Simulation summary

PBEsol run on MoNb₂W₃ intermetallic in P4/mmm finished: density of states N(E) averaged over approximately E_F ± 0.2 eV = 0.420 states/eV per atom, G_H = 118.4 GPa, E_Hill = 309.8 GPa, C11 = 458.2 GPa, C12 = 175.7 GPa, C13 = 174.8 GPa
OFR2 run on Zr₆NiIn₂ intermetallic in P6̄2m finished: density of states N(E) averaged over approximately E_F ± 0.2 eV = 1.276 states/eV per atom
PBEsol run on Pd₃TeS₃Se₂ in Cm (remark: doubtful: the average over energy may be far from the value at the Fermi level itself, and can even change the other way) finished: density of states N(E) averaged over approximately E_F ± 0.2 eV = 0.407 states/eV per atom
HSE06 run on TaTi₃CN in Cm finished: density of states N(E) averaged over approximately E_F ± 0.2 eV = 0.539 states/eV per atom
r2SCAN-L run on gamma-TiCu in P4/nmm, -1.5% biaxial strain in the (110) plane finished: density of states N(E) averaged over approximately E_F ± 0.2 eV = 0.594 states/eV per atom, Fermi velocity averaged over the Fermi surface = 3.817 10⁵ m/s, E_strain = 5.972 meV atom⁻¹, mean in-plane normal stress in the tension-positive convention = -4.563 GPa
r²SCAN run on TaPt2 in Immm, at 3 GPa finished: density of states N(E) averaged over approximately E_F ± 0.2 eV = 0.489 states/eV per atom, Fermi velocity averaged over the Fermi surface = 6.443 10⁵ m/s
PBEsol run on Ta₂FeCoPt₄ intermetallic in Cmmm, on the lattice of Ta2FeCoNi4 finished: density of states N(E) averaged over approximately E_F ± 0.2 eV = 0.620 states/eV per atom, spin polarisation near the Fermi level = -33.37 %, maximum local spin moment = 1.601 μ_B
vdW-DF2 run on NbZrW in Imma, on the lattice of NbVW finished: density of states N(E) averaged over approximately E_F ± 0.2 eV = 0.837 states/eV per atom